## α-cristobalite SiO2(101) with 4.9 single silanols per nm², band of the twist of SiH2 bonded to N and O (one mode per cell) at the reacting site after the step O-SiMe3* + SiH2(NEt2)2 → O-SiH2(NEt2)* + SiMe3(NEt2) (earlier: SiMe3(NMe2) binds at O-H and loses NMe2 as HNMe2), 1.6 nm² cell
r2SCAN+rVV10 results
remark: not checked against measurements; the product may have lower forms
IR intensity per cell from the dynamic dipole normal to the surface: 1.6 km/mol